We ran r²SCAN on La5Si3O13 [No. 176] and found that its volume is 14 Å3/atom.

When Al3In2Cu5O10 [No. 63] is calculated with HSE, the volume is 11 Å3/atom.

When the (10-14) facet of SnPbTe2 [No. 166] is calculated with r2SCAN+rVV10 (remark: about 0.5 eV less on a face of like energy), the E_vac − E_CBM (semilocal DFT) is 3.85 eV and the semilocal ionization energy is 4.37 eV.

When LiBO2 [I-42d] is calculated with r²SCAN, the density ρ is 2.90 g/cm3, the decomposition energy (negative if stable) is -25 meV per atom and the cohesive energy Ec is 5.92 eV per atom. In the lab, LiBO2 (phase not stated) shows a density of 2.18 g/cm³ (298 K, monoclinic).

When rhombohedral germanium monoselenide (ISPIN = 1) is calculated with r2SCAN+rVV10, the formation energy per atom is -0.2 eV per atom. As measured, GeSe (Pnma) has a formation enthalpy of -50.3 kJ/mol (298.15 K, fluorine combustion calorimetry).

We ran r2SCAN+rVV10 on the (110) facet of sphalerite-type cadmium(II) selenide and found that its VBM depth below vacuum is 6.0 eV. As measured, CdSe (phase not stated) has an ionisation energy of 6.62 eV (single crystal, (110) face, 1x1 surface).

We ran r²SCAN on FeIr [Pm-3m] and found that its B0 is 256 GPa.

When the (011) facet of Th2Cs2Se5 [No. 36] is calculated with r2SCAN+rVV10, the γ_surf is 0.5 J/m2.

We ran r²SCAN on the (100) surface of BePtBr6 [Ibam] and found that its γ_surf is 0.0 J/m2.

We ran HSE on ZnYTlS3 [No. 63] and found that its theoretical smallest direct band-gap energy Eg,dir is 3.19 eV and its theoretical band gap with SOC is 2.93 eV.

We ran r2SCAN+rVV10 on zinc-blende Ge0.5Si0.5 and found that its theoretical smallest direct band-gap energy Eg,dir is 2.22 eV.

We ran BEEF-vdW, on RPBE's structures on the (001) surface of gamma-TiCu [P4/nmm] (slab: large) and found that its E_ads(H) from BEEF-vdW is -0.24 eV.

When Ni2N (dinickel nitride) [No. 123] is calculated with r²SCAN, the density ρ is 7.79 g/cm3, the decomposition energy (negative if stable) is 95 meV per atom, the cohesive energy Ec is 4.61 eV per atom and the DOS(EF) is 0.66 per eV per atom.

When CuAlP2Se6 [R3] is calculated with r2SCAN+D4, the B0 is 30 GPa.

When Nb3Ba4O12 [No. 186] is calculated with r²SCAN (remark: the magnetic order is undecided), the largest atom-resolved magnetic moment is 0.11 Bohr magnetons, the saturation magnetization is 0.04 T and the abs((N_↑ − N_↓)/(N_↑ + N_↓)) at EF is 96 %.

We ran HSE06 with spin-orbit coupling where it matters, averaged at 300 K, over all directions on AgGaSi3H2Cl3 [C2/m] and found that its HSE06 mean hole effective mass mh* is 0.55 m₀.